Calculated properties

crystal, symmetry, case, theory, theoretical band-gap energy [eV]
Au3In3Sn2, Pmm2, "(110) surface, 9.5 Å film", PBEsol, 0.0